With r²SCAN+rVV10, we obtain for Co4Sb9As3 (space group R3) an electron effective mass in the lightest direction of 0.81 m0, a maximum directional electron effective mass of 1.14 m0, a splitting between the lowest and next conduction bands at the conduction band minimum of 0.04 eV, a minimum CB to CB+1 separation ΔE_min around the CBM of 0.00 eV, an abs(Ec↑ − Ec↓) of 0.00 eV and a hole effective mass in the lightest direction of 0.12 m0.
Calculations on Ga2GeTe (space group Pmc21) with r²SCAN+rVV10 yield an electron effective mass in the lightest direction of 0.21 m0, a maximum directional electron effective mass of 0.37 m0, a splitting between the lowest and next conduction bands at the conduction band minimum of 0.29 eV, a minimum CB to CB+1 separation ΔE_min around the CBM of 0.07 eV, an abs(Ec↑ − Ec↓) of 0.00 eV and a hole effective mass in the lightest direction of 0.59 m0.
Experiment gives Si (phase not stated) an electron mass of 0.19 m_e (smallest effective mass) and a hole mass of 0.16 m_e (smallest effective mass). With r²SCAN, we obtain for Si (space group Imma) an electron effective mass in the lightest direction of 0.13 m0, a maximum directional electron effective mass of 2.95 m0, a splitting between the lowest and next conduction bands at the conduction band minimum of 0.05 eV, a minimum CB to CB+1 separation ΔE_min around the CBM of 0.01 eV, an abs(Ec↑ − Ec↓) of 0.00 eV and a hole effective mass in the lightest direction of 0.33 m0.
Calculations on V2O5 (space group Pmmn) with a calculation of effective masses (r²SCAN on HSE06's structure, without spin-orbit coupling) yield an electron effective mass in the lightest direction of 2.07 m0, a maximum directional electron effective mass of 31.51 m0, an electron density-of-states effective mass of 4.88 m0, a splitting between the lowest and next conduction bands at the conduction band minimum of 0.19 eV, a minimum CB to CB+1 separation ΔE_min around the CBM of 0.00 eV and an abs(Ec↑ − Ec↓) of 0.00 eV.
As measured, SiC (phase not stated) has an electron mass of 0.6 m_e. Calculations on SiC (space group Pnnm) with a calculation of effective masses (r²SCAN on HSE06's structure, without spin-orbit coupling) yield an electron effective mass in the lightest direction of 0.28 m0, a maximum directional electron effective mass of 0.44 m0, an electron density-of-states effective mass of 0.59 m0, a splitting between the lowest and next conduction bands at the conduction band minimum of 0.83 eV, a minimum CB to CB+1 separation ΔE_min around the CBM of 0.51 eV and an abs(Ec↑ − Ec↓) of 0.00 eV.
Calculations on Zr3Ni2S6 (space group R3, #146) with r²SCAN+rVV10 yield an electron effective mass in the lightest direction of 0.65 m0, a maximum directional electron effective mass of 1.01 m0, a splitting between the lowest and next conduction bands at the conduction band minimum of 0.70 eV, a minimum CB to CB+1 separation ΔE_min around the CBM of 0.29 eV, an abs(Ec↑ − Ec↓) of 0.00 eV and a hole effective mass in the lightest direction of 0.29 m0.
Calculations on ZrSe2 (space group Fd-3m) with r²SCAN+rVV10 yield an electron effective mass in the lightest direction of 0.28 m0, a maximum directional electron effective mass of 0.28 m0, a splitting between the lowest and next conduction bands at the conduction band minimum of 0.00 eV, a minimum CB to CB+1 separation ΔE_min around the CBM of 0.00 eV, an abs(Ec↑ − Ec↓) of 0.00 eV and a hole effective mass in the lightest direction of 0.52 m0.
With r²SCAN+rVV10, we obtain for CsKS (space group F-43m) an electron effective mass in the lightest direction of 0.35 m0, a maximum directional electron effective mass of 0.35 m0, an electron density-of-states effective mass of 0.35 m0, a splitting between the lowest and next conduction bands at the conduction band minimum of 1.29 eV, a minimum CB to CB+1 separation ΔE_min around the CBM of 1.20 eV and an abs(Ec↑ − Ec↓) of 0.00 eV.